DFT results

- Mn3RhN antiperovskite: r2SCAN largest atomic magnetic moment 3.17 μB, μ_0M 0.00 T, abs(P(E_F)) 0.00 %, energy of the lowest non-ferromagnetic order relative to the ferromagnetic state -193 meV per magnetic atom
- Ag8MnHf4O4(PO4)7 in P1: r2SCAN (remark: the magnetic order is undecided) largest atomic magnetic moment 1.42 μB, μ_0M 0.03 T, energy of the lowest non-ferromagnetic order relative to the ferromagnetic state 0.0 meV per magnetic atom
- Gd2MnAl4Si2 in I4/mmm, (001) surface: r2SCAN r²SCAN adsorption energy E_ads of molecularly adsorbed H2 -0.09 eV
- HfZr4TiSi4 in P4/m, (001) surface: the study of adsorption in HSE06+D4 (starting from r2SCAN's structures) HSE06-D4 adsorption energy of OH -2.664 eV